Calculated properties

When Sr2WO5 (C2/c) is calculated with r2SCAN, the minimum tungsten–oxygen bond distance d_min is 1.89 Å and the minimum strontium–oxygen bond distance d_min is 2.44 Å.
We ran r2SCAN on Ti3MoN4 (Pm-3m) and found that its minimum molybdenum–nitrogen bond distance d_min is 2.13 Å and its minimum titanium–nitrogen bond distance d_min is 2.13 Å.
When RuIn3 (P42/mnm) is calculated with r2SCAN, the minimum ruthenium–indium bond distance d_min is 2.65 Å.
When Ba3Bi2O6 (P-1) is calculated with r2SCAN, the minimum bismuth–oxygen bond distance d_min is 2.04 Å and the minimum barium–oxygen bond distance d_min is 2.56 Å.